Simulation summary

the study of a defect in HSE06 (with r2SCAN's lattice and size correction) predicts that an Oᵢ center in SrTi₂O₅ [No. 63] has a HSE06 defect acceptor level above the VBM of 2.52 eV and a depth of the deepest CTL from the closest band edge (HSE06 hybrid functional) of 1.44 eV.
the study of a defect in HSE06 (with r2SCAN's lattice and size correction) gives a Fᵢ center in Cu₂CdGeTe₂S₂ [No. 5] a HSE06 defect acceptor level above the VBM of 0.06 eV and a depth of the deepest CTL from the closest band edge (HSE06 hybrid functional) of 0.06 eV.
the study of a defect in HSE06 (with r2SCAN+rVV10's lattice and size correction) predicts that a Br_Te center in CaBi₂Te₄ [No. 166] has a HSE06 defect acceptor level above the VBM of 1.19 eV, a depth of the deepest CTL from the closest band edge (HSE06 hybrid functional) of 0.05 eV and a HSE06 bromine donor ionization energy of 0.05 eV.
the study of a defect in HSE06 (with r2SCAN's lattice and size correction) predicts that a Cu_Zn center in ordered Mg₀.₅Zn₀.₅SiAs₂ [No. 82] has a HSE06 defect acceptor level above the VBM of 0.40 eV and a depth of the deepest CTL from the closest band edge (HSE06 hybrid functional) of 0.40 eV.
the study of a defect in HSE06 (on r2SCAN+rVV10's structures) predicts that a Hᵢ center in Cs₂Ag₂ZrTe₄ [No. 21] has a HSE06 defect acceptor level above the VBM of 0.94 eV, a depth of the deepest CTL from the closest band edge (HSE06 hybrid functional) of 0.94 eV and an EC − ED of interstitial hydrogen (HSE06) of 1.03 eV.
the study of a defect in HSE06 (with r2SCAN+rVV10's lattice and size correction) predicts that a Hᵢ center in beta-HfNBr has a HSE06 defect acceptor level above the VBM of 1.88 eV, a depth of the deepest CTL from the closest band edge (HSE06 hybrid functional) of 0.92 eV, an EC − ED of interstitial hydrogen (HSE06) of 0.92 eV and a HSE06 defect formation energy of interstitial hydrogen in the +1 charge state (Fermi level at the VBM, H₂ gas reservoir) of -0.12 eV.
the study of a defect in HSE06 (with r2SCAN+rVV10's lattice and size correction) gives O on N's site in alpha-SrCN2 [Pnma] a HSE06 defect acceptor level above the VBM of 3.15 eV, a depth of the deepest CTL from the closest band edge (HSE06 hybrid functional) of 1.74 eV and a HSE06 dopant donor ionization energy EC − ED of 1.74 eV.
the study of a defect in HSE06 (with r2SCAN+rVV10's lattice and size correction) predicts that a Cu_Cd center in Ag₂CdSiSe₃S [No. 8] has a HSE06 defect acceptor level above the VBM of 0.38 eV and a depth of the deepest CTL from the closest band edge (HSE06 hybrid functional) of 0.38 eV.
the study of a defect in HSE06 (with r2SCAN+rVV10's lattice and size correction) gives a Cl_S center in BS₂ [No. 14] a HSE06 defect acceptor level above the VBM of 1.91 eV and a depth of the deepest CTL from the closest band edge (HSE06 hybrid functional) of 1.37 eV.
the study of a defect in HSE06 (on r2SCAN+rVV10's structures) gives Ru on Ga's site in Mg2Ga2SeS4 [P-3m1] a HSE06 defect acceptor level above the VBM of 0.50 eV and a depth of the deepest CTL from the closest band edge (HSE06 hybrid functional) of 0.50 eV.
the study of a defect in HSE06 (with r2SCAN+rVV10's lattice and size correction) gives a Po_Bi center in Ca₂Bi₁₀O₁₇ [No. 1] a HSE06 defect acceptor level above the VBM of 2.61 eV, a depth of the deepest CTL from the closest band edge (HSE06 hybrid functional) of 0.97 eV and a HSE06 dopant donor ionization energy EC − ED of 0.97 eV.
the study of a defect in HSE06 (with r2SCAN's lattice and size correction) gives As on Se's site in CuAsSe [Pbcn] a HSE06 defect acceptor level above the VBM of 0.11 eV and a depth of the deepest CTL from the closest band edge (HSE06 hybrid functional) of 0.11 eV.
the study of a defect in HSE06 (with r2SCAN+rVV10's lattice and size correction) gives I on Te's site in XeTe2O2F10 [P21/c] a HSE06 defect acceptor level above the VBM of 2.90 eV, a depth of the deepest CTL from the closest band edge (HSE06 hybrid functional) of 2.01 eV and a HSE06 dopant donor ionization energy EC − ED of 2.51 eV.
the study of a defect in HSE06 (with r2SCAN's lattice and size correction) predicts that a S_As center in BeZnSi₂As₄ [No. 82] has a HSE06 defect acceptor level above the VBM of 1.56 eV, a depth of the deepest CTL from the closest band edge (HSE06 hybrid functional) of 0.31 eV and a HSE06 sulfur donor ionization energy of 0.31 eV.
the study of a defect in HSE06 (in r2SCAN's lattice) gives a vanadium-on-Al substitution in Al₂BiAs [No. 122] a HSE06 defect acceptor level above the VBM of 0.89 eV and a depth of the deepest CTL from the closest band edge (HSE06 hybrid functional) of 0.43 eV.
the study of a defect in HSE06 (on r2SCAN+rVV10's structures) predicts that a Nb_Hf center in CsHf₂Br₉ [No. 13] has a HSE06 defect acceptor level above the VBM of 3.04 eV, a depth of the deepest CTL from the closest band edge (HSE06 hybrid functional) of 1.54 eV and a HSE06 dopant donor ionization energy EC − ED of 2.58 eV.
the study of a defect in HSE06 (with r2SCAN's lattice and size correction) gives a Sn_Ga center in CaGa₂O₄ [No. 33] a HSE06 defect acceptor level above the VBM of 4.10 eV, a depth of the deepest CTL from the closest band edge (HSE06 hybrid functional) of 0.84 eV and a HSE06 tin donor ionization energy of 0.84 eV.
the study of a defect in HSE06 (with r2SCAN's lattice and size correction) predicts that a Nb_Zr center in m-ZrO₂ has a HSE06 defect acceptor level above the VBM of 4.32 eV, a depth of the deepest CTL from the closest band edge (HSE06 hybrid functional) of 1.60 eV and a HSE06 dopant donor ionization energy EC − ED of 1.60 eV.
the study of a defect in HSE06 (with r2SCAN's lattice and size correction) gives N vacancy in Be2GeSiN4 [I-4] a HSE06 defect acceptor level above the VBM of 4.46 eV, a ΔE between deepest V_anion level and nearest band edge (HSE06) of 0.78 eV and an EC − ED (HSE06) of 0.78 eV.
the study of a defect in HSE06 (with r2SCAN's lattice and size correction) gives a Cr_Si center in BeCdSi₂P₄ [No. 82] a HSE06 defect acceptor level above the VBM of 0.85 eV and a depth of the deepest CTL from the closest band edge (HSE06 hybrid functional) of 0.85 eV.
the study of a defect in HSE06 (with r2SCAN's lattice and size correction) gives an Oᵢ center in o-Zr₃N₄ a HSE06 defect acceptor level above the VBM of 1.10 eV and a depth of the deepest CTL from the closest band edge (HSE06 hybrid functional) of 0.92 eV.
the study of a defect in HSE06 (with r2SCAN's lattice and size correction) predicts that a Se_P center in GaNb(PO₄)₂(SO₄) [No. 9] has a HSE06 defect acceptor level above the VBM of 2.20 eV, a depth of the deepest CTL from the closest band edge (HSE06 hybrid functional) of 2.20 eV and a HSE06 dopant donor ionization energy EC − ED of 2.27 eV.
the study of a defect in HSE06 (in r2SCAN's lattice) predicts that a Clᵢ center in Cu₂GeO₃ [No. 9] has a HSE06 defect acceptor level above the VBM of 0.65 eV and a depth of the deepest CTL from the closest band edge (HSE06 hybrid functional) of 0.65 eV.
the study of a defect in HSE06 (in r2SCAN's lattice) predicts that a Clᵢ center in TmCuW₂O₈ [No. 13] (remark: 4f levels left out) has a HSE06 defect acceptor level above the VBM of 0.43 eV and a depth of the deepest CTL from the closest band edge (HSE06 hybrid functional) of 0.43 eV.